Calculated properties

crystal & case & theory & remark & transition-state ΔZPE with respect to the free molecule and the bare glass [eV] \\
\hline
amorphous GeO2 & reaction Ge-O + HBr → Ge-Br + H-O of one molecule with one Ge-O bond, at one 1.75 Å bond picked for a low transition state, with the attacked Ge bonded to 4 O, and the leaving O to 2 Ge at an angle of 127° to the bond & r²SCAN+rVV10 & a learned potential made the glass; the highest of 2 saddles & 0.02 \\
BPSG with an atomic ratio B:P:Si = 3:2:14 (modeled as Si$_{28}$B$_{6}$P$_{4}$O$_{75}$) & reaction P=O + H2 → P(H)-OH of one molecule with one P=O bond, at one 1.46 Å bond picked for a low transition state, with the attacked P bonded to O at 1.46, O at 1.55, O at 1.57 and O at 1.57 Å, and the double bond's O to 1 P & r²SCAN+rVV10 & the glass is a bond-switching model; the highest of 2 saddles; rough, as the saddle's unstable mode wasn't resolved; a higher saddle may lie on the way & 0.28 \\